ZnInGaO₄ (indium gallium zinc oxide) (#160), chromium dopant on an indium site, direction-averaged, ordered cell, neutral charge state with 3 unpaired electrons, n_def = 1×10^20 cm^-3 | r2SCAN + T-matrix and Boltzmann transport (remark: this method missed its lab check; leaves out scattering by the defect's spin or reorientation; the real, disordered material conducts heat much less well) | LTC at 300 K with a 20 nm boundary MFP: 5.42 W/m·K | LTC at 300 K with a 100 nm boundary MFP: 9.63 W/m·K | LTC at 300 K with a 1000 nm boundary MFP: 16.4 W/m·K
cleavage of the Ge–Ge bond in the Ge cluster model GeH(GeH₃)F-GeH₃ by aqueous OH⁻, 1 M etchant, 3 more waters treated explicitly, associative channel | r2SCAN-D4/SMD//B3LYP-D4 (remark: this method missed its lab check; the change with temperature is unreliable; ωB97M-V's barriers for Ge and SiGe are far above those from measured etch rates) | per-bond log10 TST rate (rate in s⁻¹) for 1 M etchant at T = 80 °C: 1.4
amorphous SiOₓ with x = 1.5 (modelled as Si44O66), reaction Si-O + HF → Si-F + H-O of one molecule with one Si-O bond, at one 1.65 Å bond picked for a low product, with the attacked Si bonded to 2 O and 2 Si, and the leaving O to 2 Si at an angle of 153° to the bond | r2SCAN+rVV10 (remark: the glass is a bond-switching model) | zero-point energy correction to the pre-reaction complex energy (relative to the free gas and the empty glass): 0.07 eV | change in zero-point energy from the isolated gas molecule and empty glass to the transition state: 0.00 eV | ΔE_ZPE for the reaction (starting from the free gas and the empty glass): 0.10 eV
gas-phase dissociation Ge(O)Me⁺ → GeMe⁺ + O | ωB97M-V//ωB97X-D3(BJ) (remark: not checked against measurements) | ΔE_diss(0 K): 3.38 eV